First-principles data

r2SCAN+D3(BJ) run on SnHfS₄ (space group P-3m1, #164), 1 + 1 superlattice finished: mass per unit volume = 5.193 g/cc, mean NN distance = 2.554 Å, unit cell dimension a = 3.644 Å, unit cell dimension c = 11.83 Å, avg. distance from Hf to its 6 NNs = 2.544 Å, avg. distance from Sn to its 6 NNs = 2.565 Å
r2SCAN run on Sc₂AgLiS₄ (space group I-4, #82) finished: mass per unit volume = 2.941 g/cc, mean NN distance = 2.464 Å, unit cell dimension a = 5.726 Å, unit cell dimension c = 11.47 Å, mean distance between the scandium site and the 4 closest atoms = 2.447 Å
r2SCAN run on InNi₂ (space group Fd-3m, #227) finished: mass per unit volume = 9.475 g/cc, mean NN distance = 2.572 Å, unit cell dimension a = 6.879 Å, mean distance between the nickel site and the 6 closest atoms = 2.432 Å
HSE06 run on VAlO₄ (space group P2/c, #13) finished: mass per unit volume = 4.346 g/cc, mean NN distance = 1.791 Å, unit cell dimension a = 4.342 Å, lattice constant b = 5.344 Å, unit cell dimension c = 4.674 Å, conventional-cell β = 90.06 °
r2SCAN run on Rh₂TaMg (space group Fm-3m, #225) finished: mass per unit volume = 11.18 g/cc, mean NN distance = 2.707 Å, unit cell dimension a = 6.250 Å, mean distance between the rhodium site and the 8 closest atoms = 2.707 Å
r2SCAN run on GaCaAsO (space group P6₃mc, #186) finished: mass per unit volume = 4.418 g/cc, mean NN distance = 2.126 Å, unit cell dimension a = 3.897 Å, unit cell dimension c = 11.47 Å, mean distance between the Ga site and its first-shell neighbors = 1.869 Å
r2SCAN run on Mg₃Hg₃S₅Te (space group P3m1, #156) finished: mass per unit volume = 5.173 g/cc, mean NN distance = 2.516 Å, unit cell dimension a = 4.179 Å, unit cell dimension c = 20.43 Å, mean distance between the mercury site and the 4 closest atoms = 2.635 Å
r2SCAN run on Al₃CuNiIr (space group P4mm, #99) finished: mass per unit volume = 8.625 g/cc, mean NN distance = 2.529 Å, unit cell dimension a = 2.948 Å, unit cell dimension c = 8.761 Å, mean distance between the iridium site and the 14 closest atoms = 2.742 Å